{"compound": "tetragonal Bi2OSe2", "space_group": "P4/nmm, no. 129", "system": "(100)-oriented surface, thickness t = 8.1 Å", "method": "HSE06@PBE", "electron affinity [eV]": 4.32}
{"compound": "AlTaO4", "space_group": "Pbcn", "system": "(010) surface, 5.7 Å film", "method": "GGA-PBE", "mean nearest-neighbour (NN) spacing [angstrom]": 1.809, "distance between the top and bottom atomic planes of the slab [angstrom]": 4.419, "shortest interatomic distance [angstrom]": 1.771}